When SnZnCa₂F₈ (P2/m) is calculated with r2SCAN, the electron density-of-states effective mass is 0.75 m₀, the effective density of states at the conduction band edge at room temperature is 1.6e+19 cm⁻³, the energy difference between the first and second conduction bands is 1.16 eV, the effective mass (holes) is 2.8 m₀, the mh* (DOS) is 4.6 m₀ and the NV (300 K) is 2.5e+20 cm⁻³.
When NbRb₂Br₆ (I4/mmm) is calculated with r²SCAN+rVV10, the electron density-of-states effective mass is 2.4 m₀, the effective density of states at the conduction band edge at room temperature is 9.1e+19 cm⁻³, the energy difference from the first conduction band to the next with the same spin is 0.06 eV, the effective mass (holes) is 21 m₀, the mh* (DOS) is 10 m₀ and the NV (300 K) is 8.2e+20 cm⁻³.
When BaCoCm₂O₅ (Immm) is calculated with r²SCAN+U, the electron density-of-states effective mass is 0.93 m₀, the effective density of states at the conduction band edge at room temperature is 2.3e+19 cm⁻³, the energy difference from the first conduction band to the next with the same spin is 0.62 eV, the effective mass (holes) is 6.7 m₀, the mh* (DOS) is 11 m₀ and the NV (300 K) is 8.8e+20 cm⁻³.
When LiLa2CrO6 (P-1) is calculated with r²SCAN+U, the electron density-of-states effective mass is 7.4 m₀, the effective density of states at the conduction band edge at room temperature is 5.1e+20 cm⁻³, the energy difference from the first conduction band to the next with the same spin is 0.20 eV, the separation between Ec↑ and Ec↓ is 0.87 eV, the effective mass (holes) is 19 m₀ and the mh* (DOS) is 11 m₀.